We ran r2SCAN+rVV10 on Rb3HCl2 in P-3m1 and found that its average Bader charge of Rb is 0.83 e, its average Bader charge of H is -0.78 e and its average Bader charge of Cl is -0.85 e. When B36CMg3Si9 in R3m is calculated with r2SCAN, the electron effective mass for density of states calculations is 0.94 m₀, the effective density of states at the conduction band edge at 300 K is 2.3e+19 cm^-3, the spacing of the two lowest CBs is 0.52 eV, the hole mass is 0.95 m₀, the density of states effective mass of holes is 2.2 m₀ and the N_V (300 K) is 8.4e+19 cm^-3. When CuSnSbO6 in P42nm is calculated with r2SCAN, the electron effective mass is 5.90 m₀. When CsCuLuTe3 in P21/m is calculated with r2SCAN+rVV10, the N(E_F) is 0.40 per eV per atom. When Rb7NaZn2O6 in P-1 is calculated with r2SCAN, the elastic constant C11 is 50.6 GPa, the elastic constant C12 is 26.7 GPa, the elastic constant C13 is 24.3 GPa, the elastic constant C22 is 42.2 GPa, the elastic constant C23 is 20.3 GPa and the elastic constant C33 is 50.8 GPa. When Cu2S3Te in Cc is calculated with r2SCAN, the electron m* at 7° relative to the a axis is 0.63 m₀, the effective electron mass in the b direction is 0.65 m₀ and the effective mass of electrons at an angle of 7° to the normal of the ab plane is 0.83 m₀. We ran r2SCAN on Mg2Ge3O8 in C2/m and found that its elastic constant C44 is 110 GPa, its elastic constant C55 is 52.2 GPa, its elastic constant C66 is 40.4 GPa, its elastic constant C15 is 34.6 GPa, its elastic constant C25 is -17.9 GPa and its elastic constant C35 is -64.5 GPa. We ran r2SCAN on CuIrPdS4 in Imma and found that its product of resistivity and electron mean free path along the least favourable axis is 180 ×10⁻¹⁶ Ω m².